{"compound": "Al3Hf", "space_group": "I4/mmm", "system": "interstitial C next to a vacancy of Hf, D022 structure", "method": "r2SCAN meta-GGA", "remark": "not checked against measurements; probably only metastable against splitting into two defects", "formation energy relative to that of C's most stable site (extreme Al-rich limit, where a native defect costs no energy) [eV]": 0.70, "formation energy relative to that of C's most stable site (extreme Hf-rich limit, where a native defect costs no energy) [eV]": 3.12, "formation energy relative to that of C's most stable site (chemical potentials midway between their two extremes) [eV]": 1.91}
{"compound": "Al3Lu", "space_group": "Pm-3m", "system": "interstitial C next to a vacancy of Al", "method": "DFT (PBEsol)", "remark": "not checked against measurements", "formation energy relative to that of C's most stable site (extreme Al-rich limit, where a native defect costs no energy) [eV]": 1.70, "formation energy relative to that of C's most stable site (extreme Lu-rich limit, where a native defect costs no energy) [eV]": 0.77, "formation energy relative to that of C's most stable site (chemical potentials midway between their two extremes) [eV]": 1.23}
{"compound": "LaAl2", "space_group": "Fd-3m", "system": "carbon–vacancy complex (C_i–Va_Al)", "method": "r2SCAN meta-GGA", "remark": "not checked against measurements; probably only metastable against splitting into two defects", "formation energy relative to that of C's most stable site (extreme Al-rich limit, where a native defect costs no energy) [eV]": 2.39, "formation energy relative to that of C's most stable site (extreme La-rich limit, where a native defect costs no energy) [eV]": 0.81, "formation energy relative to that of C's most stable site (chemical potentials midway between their two extremes) [eV]": 1.47}
{"compound": "ReAl6", "space_group": "Cmcm", "system": "carbon–vacancy complex (C_i–Va_Al), vacancy on the 8f Al site", "method": "r2SCAN meta-GGA", "remark": "not checked against measurements", "formation energy relative to that of C's most stable site (extreme Al-rich limit, where a native defect costs no energy) [eV]": 2.17, "formation energy relative to that of C's most stable site (extreme Re-rich limit, where a native defect costs no energy) [eV]": 0.76, "formation energy relative to that of C's most stable site (chemical potentials midway between their two extremes) [eV]": 0.98}